Ta3Sc6C6S2Br (P-3m1, No. 164); DFT (LDA); repulsion by spin fluctuations μₛ: 0.05